Ba₂PdGa₂ (C2/m) by r²SCAN -> unscreened free-carrier plasma energy ħω_p 2.95 eV, lowest bare plasma energy over all polarisations 1.84 eV, lowest plasmon energy 9.75 eV, −Re(ε)/Im(ε) at a wavelength of 633 nm 0.42, absorptance averaged over the solar spectrum in the opaque limit 43 %, daylight transmittance of a 10 nm film 38 %
CuTa2S4 (P3m1) by r²SCAN+rVV10 -> unscreened free-carrier plasma energy ħω_p 2.55 eV, lowest bare plasma energy over all polarisations 0.42 eV, lowest plasmon energy 0.92 eV, width of the transparency window above the plasmon 0.88 eV, absorptance averaged over the solar spectrum in the opaque limit 67 %, daylight transmittance of a 10 nm film 46 %
Sr₂Pd₃CuGe₄ (P4̄m2) by r²SCAN -> unscreened free-carrier plasma energy ħω_p 4.88 eV, lowest bare plasma energy over all polarisations 4.74 eV, lowest plasmon energy 13.98 eV, −Re(ε)/Im(ε) at a wavelength of 633 nm 0.45, absorptance averaged over the solar spectrum in the opaque limit 41 %, daylight transmittance of a 10 nm film 51 %
Sc₃MgHf₂ (P4/mmm) by r²SCAN -> unscreened free-carrier plasma energy ħω_p 2.97 eV, lowest bare plasma energy over all polarisations 1.66 eV, lowest plasmon energy 14.28 eV, −Re(ε)/Im(ε) at a wavelength of 633 nm 0.15, absorptance averaged over the solar spectrum in the opaque limit 40 %, daylight transmittance of a 10 nm film 28 %
hcp Cd by r²SCAN -> unscreened free-carrier plasma energy ħω_p 7.97 eV, lowest bare plasma energy over all polarisations 7.92 eV, lowest plasmon energy 8.34 eV, −Re(ε)/Im(ε) at a wavelength of 633 nm 0.85, absorptance averaged over the solar spectrum in the opaque limit 21 %, daylight transmittance of a 10 nm film 11 %
TaPt₈Al₂ (C2/m) by r²SCAN -> unscreened free-carrier plasma energy ħω_p 3.04 eV, lowest bare plasma energy over all polarisations 2.52 eV, absorptance averaged over the solar spectrum in the opaque limit 42 %, daylight transmittance of a 10 nm film 17 %, hyperbolic window width 0.00 eV, mean interband ε″ (800–2500 nm) 41
TiRh5In4 (P4/mmm) by r²SCAN -> unscreened free-carrier plasma energy ħω_p 3.61 eV, lowest bare plasma energy over all polarisations 3.28 eV, lowest plasmon energy 13.81 eV, absorptance averaged over the solar spectrum in the opaque limit 46 %, daylight transmittance of a 10 nm film 29 %, hyperbolic window width 0.00 eV
CaY₅Ag₆ (Cmmm) by r²SCAN -> unscreened free-carrier plasma energy ħω_p 4.40 eV, lowest bare plasma energy over all polarisations 4.17 eV, lowest plasmon energy 11.30 eV, −Re(ε)/Im(ε) at a wavelength of 633 nm 0.83, absorptance averaged over the solar spectrum in the opaque limit 36 %, daylight transmittance of a 10 nm film 56 %